We ran r2SCAN+rVV10 on Pm-3m VIr3(111) on Pnma BaSi2O5(100) and found that its shortest distance across is 3.12 Å and its interface dipole is 1.58 eV. When the hexagonal Zr₃Al₃C₅(0001)/cubic LaS(100) interface is calculated with r2SCAN+rVV10, the work of separation is 1.69 J/m², the shortest distance across is 2.74 Å and the contact potential is 2.34 eV. We ran r2SCAN+rVV10 on the rhombohedral Ba₂NF(0001)/InSe(0001) [P6₃/mmc] interface and found that its work of separation is 0.450 J/m², its shortest distance across is 3.11 Å and its interface dipole is -1.47 eV. We ran r²SCAN on a film of CoSi₂ on In₂AsP(001) and found that its interface energy is 1.57 J/m². We ran r2SCAN+rVV10 with HSE06 band edges on Pa-3 RuSe2(100) on Amm2 BaTiO3(100) and found that its valence offset (film less substrate) is 0.892 eV and its conduction offset (film less substrate) is -1.40 eV. When the hexagonal MnAs(10-10)/orthorhombic LaOS(110) interface is calculated with r2SCAN+rVV10, the shortest distance across is 2.27 Å and the interface dipole is 1.87 eV. We ran r2SCAN+rVV10 on R-3m CuAlO2(01-12) on P63/mmc MoTe2(0001) and found that its work of separation is 0.485 J/m², its shortest distance across is 3.14 Å and its interface dipole is 0.138 eV. When the 413 MAX phase AlTi₄N₃(0001)/tetragonal Hf₅Te₄(110) interface is calculated with r2SCAN+rVV10, the work of separation is 2.54 J/m², the shortest distance across is 2.74 Å and the contact potential is 1.40 eV. When Pm-3n W(110) on F-43m TiPtGe(110) is calculated with r2SCAN+rVV10, the shortest distance across is 2.49 Å and the interface dipole is 0.561 eV. We ran r2SCAN+rVV10 with HSE06 band edges on Pnnm FeP2(010) on C2/m In2Si2O7(110) and found that its valence offset (film less substrate) is 2.74 eV and its conduction offset (film less substrate) is -0.427 eV. We ran r2SCAN+rVV10 with HSE06 band edges on a BN/ZrNCl van der Waals heterostructure and found that its electron barrier from the lower sheet into the upper is 3.52 eV. We ran r²SCAN on monoclinic Co₇Fe₃(310) surface (space group C2/m, #12) and found that its surface energy is 2.69 J/m2.